Computed values

HSE06 predicts that a neutral hydrogen interstitial (H_{i}) in WAl3 in C2/m (supercell size: 32 atoms, chemical potential limit: W-rich) (remark: doubtful: it includes the strain energy of another functional's geometry) has a formation energy of 0.63 eV.